Computed values

wurtzite GaN with Ca on 4.17% of the cation sites and Hf on 4.17% of the cation sites, stress-free, one quasi-random Ga44Ca2Hf2N48 cell, lowest unconstrained path found for polarization reversal in 48 formula units by r2SCAN (remark: not checked against measurements) -> switching barrier 102.0 meV per formula unit
wurtzite GaN, vacancy–F complex (Va_Ga–F_i), charge -1, spin 1/2, about C1 symmetry, nucleus: F with 1 N at 1.44 Å, part of the defect, 2.51 Å from the atom with the most spin by r2SCAN on HSE06 geometries -> net spin on the atom (in its Voronoi cell) 0.025 electrons
substitutional N at the O site in a-InGaZnO with In:Ga:Zn = 4:1:1, at an O site originally bonded to Ga at 2.07 Å, In at 2.18 Å, In at 2.19 Å, In at 2.20 Å by HSE06 (remark: a learned potential made the glass; not checked against measurements, and a related check on crystals missed; a single hole may be bound too weakly; one site in one model) -> transition level below conduction band (+1/0) 0.55 eV, transition level below conduction band (0/-1) 0.37 eV, transition level above valence band (+1/0) 1.65 eV, transition level above valence band (0/-1) 1.83 eV
hydroxylated monoclinic HfO2(-111), with 2.3 terminal OH and 2.3 bridging OH per nm², band of the bend of OH bonded to Hf (3 modes per cell) at the reacting site before the step O-H* + HfI4 → O-HfI3* + HI, 1.3 nm² cell by PBEsol (remark: not checked against measurements; rough, from few k-points) -> infrared intensity (per cell, summed over both in-plane directions) 240 km/mol
Hf0.5Zr0.5O2 in the tetragonal P42/nmc phase with 6.25% silicon substitution on the cation sublattice, clamped to the polar phase's (001) plane at -2% biaxial strain, in its own lowest orientation, one quasi-random Hf15Zr15Si2O64 cell by PBEsol (remark: not checked against measurements; the tetragonal cell is distorted, and is tetragonal only on average) -> shortest edge of the pseudocubic cell 4.918 Å, middle edge of the pseudocubic cell 5.177 Å, longest edge of the pseudocubic cell 5.224 Å
Cp adsorbed on Si-terminated hexagonal MoSi2(10-11) by rev-vdW-DF2 (remark: this method missed its lab check) -> formation energy (against CH4(g) and H2(g)) 5.37 eV
heavily Ga-doped ZnO (P6₃mc) at a doping level of 8.8×10²⁰ cm⁻³ (2.08% of Zn replaced), periodic array of neutral dopants, at the undoped r2SCAN lattice, no spin-orbit coupling by LAK on r2SCAN geometries (remark: the same calculation in HSE06 missed its lab check) -> calculated change in the band gap (undoped host with as many electrons in jellium) -0.006 eV, rise of the absorption edge (undoped host with as many electrons in jellium) 1.136 eV, optical effective mass (undoped host with as many electrons in jellium) 0.438 m_e, unscreened plasma energy (undoped host with as many electrons in jellium) 1.67 eV
Ni [Fm-3m], foreign Cd atom on the (111) crystal face, unreconstructed, with the B step (close-packed, with a triangular microfacet), on the vicinal (332) surface with terraces 11.3 Å wide, one Cd per 7.3 Å of step, with Cd as an adatom on the terrace, in an hcp hollow by r2SCAN+rVV10 on rescaled PBEsol geometries -> magnetic moment of Cd 0.0 μB
dissociation of adsorbed cyclo[C(C(CH2)2)CH(O)CHC(C)CHCH] into cyclo[C(C(CH)(CH2))CH(O)CHC(C)CHCH]* and H* on Ru(0001) by harmonic transition-state theory on RPBE//rev-vdW-DF2 -> log10 of the forward rate constant in s⁻¹ (200 °C) 4.1, log10 of the forward rate constant in s⁻¹ (300 °C) 5.8, log10 of the forward rate constant in s⁻¹ (400 °C) 6.9, log10 of the backward rate constant in s⁻¹ (300 °C, per site at unit coverages) 6.8
Σ21 (4-21)[11-2] symmetric tilt grain boundary in fluorite NiSi2 by PBEsol (remark: not checked against measurements) -> grain boundary energy 0.990 J/m²
gas-phase reaction TiCl3(NEtMe) → TiCl3 + NEtMe by a collision-limit estimate on CCSD(T)//PBE0-D3(BJ) (remark: not checked against measurements) -> log10 of an upper bound on the high-pressure rate constant in s⁻¹ (200 °C) -16.3, log10 of an upper bound on the high-pressure rate constant in s⁻¹ (300 °C) -10.1, log10 of an upper bound on the high-pressure rate constant in s⁻¹ (400 °C) -5.7
wurtzite Al0.83Sc0.17N doped with 12.5% La on the cation sites, stress-free, one quasi-random Al34Sc8La6N48 cell by r2SCAN (remark: the same calculation in r2SCAN+rVV10 missed its lab check) -> optical permittivity perpendicular to c 5.28, optical permittivity along c 5.44
substitutional N at the O site in a-InGaZnO with In:Ga:Zn = 3:2:1, at an O site originally bonded to Ga at 1.91 Å, In at 2.17 Å, In at 2.21 Å, Zn at 2.24 Å by HISS (remark: a learned potential made the glass; not checked against measurements, and a related check on crystals missed; a single hole may be bound too weakly; one site in one model) -> transition level below conduction band (+1/0) 1.63 eV, transition level below conduction band (0/-1) 1.37 eV, transition level above valence band (+1/0) 1.73 eV, transition level above valence band (0/-1) 1.99 eV
otherwise clean Si(001)-(2×1) with one subsurface P atom directly below the reaction site, reaction SiH2* → SiH* + H* (decomposition of an adsorbed fragment; the group's H moves to a surface Si atom that is bonded to its site) bridging neighbouring atoms of two dimers in one row (Si and Si), 2.36 nm² cell by r2SCAN+rVV10 -> zero-point correction to the activation barrier -0.05 eV, zero-point correction to the reaction energy -0.02 eV
clean (110) facet of W, phenol adsorbed, 1.13 nm² cell, gas at 10 Pa by transition-state theory on rev-vdW-DF2//r2SCAN+rVV10 (remark: this method missed its lab check on desorption) -> log10 of the equilibrium fractional coverage by the intact molecule, ignoring reactions (250 °C) 0.0
reduced-density amorphous InGaZnO4 (ρ = 5.53 g cm⁻³), O atom (bonded to 4 In; to 3 In without the defect; 2.40 Å from the defect) at an O vacancy holding one H (charge +1; as H on metal; the missing O was bonded to 2 In and 1 Zn; nearest metals In at 1.9 Å, In at 2.0 Å, In at 3.2 Å, Zn at 3.4 Å and In at 3.4 Å) by r2SCAN (remark: not checked against measurements; a learned potential made the glass; includes a lasting rearrangement of the glass; without the cell's charged background, about 0.2 eV higher per unit of positive charge; with the core hole its sign may differ) -> initial-state O 1s binding-energy shift (relative to its element's mean in the defect-free film) -0.10 eV, initial-state O 1s binding-energy shift (relative to the same atom without the defect) 0.19 eV